Ni₂NbTa₃Si₄ (Cm, #8) was studied in RPA@r2SCAN, where its mixing energy relative to Nb₂NiSi₂ and Ta₂NiSi₂ in the Immm structure equals 7.084 meV/atom.